DFT results

Q: What does r2SCAN+U give for YNi3Co4O12 in Im-3?
A: The field gradient Vzz (Y) is 0.095 ×10²¹ V/m², the field gradient's asymmetry (Y) is 0.63, the field gradient Vzz (Ni) is 14.0 ×10²¹ V/m², the field gradient's asymmetry (Ni) is 0.14, the quadrupole coupling size (Ni) is 54.9 MHz and the highest NQR line (Ni) is 27.5 MHz.

Task: estimate the r2SCAN result for Y₂Pd₂In in P4/mbm.
Answer: field gradient Vzz (In) 9.23 ×10²¹ V/m², field gradient's asymmetry (In) 0.00, quadrupole coupling size (In) 172 MHz and highest NQR line (In) 28.7 MHz

Task: estimate the r2SCAN+rVV10 result for AgBiSe₂ in R-3m.
Answer: field gradient Vzz (Ag) -19.8 ×10²¹ V/m², field gradient's asymmetry (Ag) 0.00, field gradient Vzz (Bi) 2.16 ×10²¹ V/m², field gradient's asymmetry (Bi) 0.00, quadrupole coupling size (Bi) 22.0 MHz and highest NQR line (Bi) 3.67 MHz

Task: estimate the r2SCAN result for Ti₄CrTc₅ in P4/mmm.
Answer: field gradient Vzz (Cr) -1.36 ×10²¹ V/m², field gradient's asymmetry (Cr) 0.00, quadrupole coupling size (Cr) 4.94 MHz and highest NQR line (Cr) 2.47 MHz

Task: estimate the r2SCAN result for Mg₂VN₃ in Cmc2₁.
Answer: field gradient Vzz (Mg) 0.85 ×10²¹ V/m², field gradient's asymmetry (Mg) 0.63, quadrupole coupling size (Mg) 4.08 MHz, highest NQR line (Mg) 1.15 MHz, field gradient Vzz (V) -4.09 ×10²¹ V/m² and field gradient's asymmetry (V) 0.65

Q: What does r2SCAN give for Sr2Fe2P2N in C2/m?
A: The field gradient Vzz (Sr) is -1.70 ×10²¹ V/m², the field gradient's asymmetry (Sr) is 0.29, the quadrupole coupling size (Sr) is 12.5 MHz, the highest NQR line (Sr) is 2.07 MHz, the field gradient Vzz (Fe) is 3.01 ×10²¹ V/m² and the field gradient's asymmetry (Fe) is 0.49.

Task: estimate the r2SCAN result for Ni₈P₂S in C2/m.
Answer: field gradient Vzz (P) -1.62 ×10²¹ V/m², field gradient's asymmetry (P) 0.35, field gradient Vzz (S) 2.48 ×10²¹ V/m², field gradient's asymmetry (S) 0.53, quadrupole coupling size (S) 4.16 MHz and highest NQR line (S) 2.18 MHz

Q: What does r2SCAN+rVV10 give for Tl₅InI₆ in C2/m?
A: The field gradient Vzz (In) is 0.086 ×10²¹ V/m², the field gradient's asymmetry (In) is 0.04, the quadrupole coupling size (In) is 1.60 MHz and the highest NQR line (In) is 0.267 MHz.

Task: estimate the r2SCAN result for RhTeS₂ in R-3m.
Answer: field gradient Vzz (Rh) 4.07 ×10²¹ V/m², field gradient's asymmetry (Rh) 0.00, field gradient Vzz (Te) 67.0 ×10²¹ V/m², field gradient's asymmetry (Te) 0.00, field gradient Vzz (S) 3.49 ×10²¹ V/m² and field gradient's asymmetry (S) 0.00

Task: estimate the r2SCAN result for FrCuInF₆ in Imma.
Answer: field gradient Vzz (In) 7.73 ×10²¹ V/m², field gradient's asymmetry (In) 0.53, quadrupole coupling size (In) 144 MHz and highest NQR line (In) 23.5 MHz

Task: estimate the r2SCAN result for BaTaRuAs₂ in I-4m2.
Answer: field gradient Vzz (As) 9.29 ×10²¹ V/m², field gradient's asymmetry (As) 0.22, quadrupole coupling size (As) 69.9 MHz and highest NQR line (As) 35.2 MHz

Q: What does r2SCAN+rVV10 give for FrHBrCl in Pm?
A: The field gradient Vzz (Br) is 15.6 ×10²¹ V/m², the field gradient's asymmetry (Br) is 0.06, the quadrupole coupling size (Br) is 117 MHz, the highest NQR line (Br) is 58.3 MHz, the field gradient Vzz (Cl) is 19.3 ×10²¹ V/m² and the field gradient's asymmetry (Cl) is 0.06.